Formula & System & Method & Remark & Overall ΔE per removed atom [eV] \\
\hline
5-fold site on the GaF$_3$(01$\bar{1}$2) surface & reaction Ga* + 3 F* + 3 SiH4(g) → Ga vacancy + GaH3(g) + 3 SiH3F(g) at a top Ga atom (originally bonded to 5 F), cell area 2.01 nm² & ωB97M-V//r2SCAN+rVV10 & r2SCAN+rVV10 missed its lab check on which materials etch & 2.89 \\